Computed values

| formula | space group | system | functional | remark | result |
|---|---|---|---|---|---|
| monoclinic KNaZr$_{2}$O$_{6}$ | Cm | - | DFT (r2SCAN) | - | theoretical band gap 3.89 eV |
| rhombohedral MgY$_{2}$HfO$_{6}$ | R3 | - | DFT (PBEsol) | - | mean electronic relative permittivity 4.196; long-wavelength refractive index (mean over directions) 2.048; birefringence (extraordinary less ordinary index) -0.055 |
| cubic Ti$_{3}$Sn | Pm$\bar{3}$n | - | PET-OMAD-S (machine-learned potential) | - | volume 17.3 Å³ per atom |
| tetragonal TaNi$_{6}$Sn | P4/mmm | ε$_{biax}$ = +2% in the (110) plane | LDA (VWN) | - | density of states within about 0.2 eV of the Fermi level 0.620 states/eV per atom |
| triclinic AgCuCdSnSeS$_{3}$ | P1 | ε$_{biax}$ = -3% in the (010) plane | PET-MAD-S 1.6 (machine-learned potential) | - | volume 23.0 Å³ per atom |
| rhombohedral Cd$_{4}$SSe$_{2}$Te | R3m | ε$_{biax}$ = +1% in the (10$\bar{1}$0) plane | DFT (r2SCAN) | - | volume 29.7 Å³ per atom |
| B2 CuPd | Pm-3m | - | rev-vdW-DF2 | - | density of states within about 0.4 eV of the Fermi level 1.167 states/eV per atom |
| NiAs-type AlAs | P6$_{3}$/mmc | - | PET-OMAD-S (machine-learned potential) | - | energy relative to the zinc blende structure 169.1 meV/atom |
| monoclinic InGa$_{2}$Sb$_{3}$ | C2/m | - | DFT (PBEsol) | without LO-TO splitting | top optical phonon 232 cm⁻¹ |
| trigonal CsRbLiAlH$_{6}$ | P3m1 | - | r2SCAN+SOC | - | theoretical band gap 3.16 eV |
| trigonal RaPbWO$_{6}$ | P312 | - | PET-MAD-S 1.6 (machine-learned potential) | - | shear modulus (Hill average) 32.63 GPa; Young's modulus (Hill average) 85.77 GPa; elastic constant C11 170.0 GPa; elastic constant C12 97.17 GPa; elastic constant C13 45.85 GPa; elastic constant C33 72.06 GPa |
| rhombohedral Cu$_{3}$Si$_{2}$ | R$\bar{3}$m | [0001]–[1$\bar{1}$00] shear strain: +3.38% | optB88-vdW | - | density of states within about 0.2 eV of the Fermi level 0.271 states/eV per atom |
| cubic MgSe | F$\bar{4}$3m | at the lattice parameters of MgPo | PET-MAD-S 1.6+D3(BJ) (machine-learned potential) | without LO-TO splitting | top optical phonon 157 cm⁻¹ |
| hexagonal YNi$_{2}$Ga | P6$_{3}$/mmc | - | SevenNet-0 (machine-learned potential) | - | elastic constant C44 28.99 GPa; Poisson's ratio (Hill average) 0.343; longitudinal speed of sound in a polycrystal 4.321 km/s; transverse speed of sound in a polycrystal 2.113 km/s; elastic Debye temperature 277.9 K |
| hexagonal YAuSi | P6$_{3}$mc | - | DFT (PBEsol) | - | resistivity at 300 K 102.0 μΩ cm |
| cubic MnRh$_{2}$Ga | Fm$\bar{3}$m | +1.5% strain applied along the [001] axis | DFT (PBEsol) | - | lowest optical phonon at the zone centre (negative if imaginary) 179.8 cm⁻¹ |